formula & space group & method & remark & energy of mixing from Rb2ZrCl6 and Cs2ZrCl6 in the Fm-3m structure [meV/atom] \\
\hline
CsRbZrCl$_6$ & F$\bar{4}$3m, #216 & SCAN & doubtful: it includes the strain energy of another functional's geometry & 1.766 \\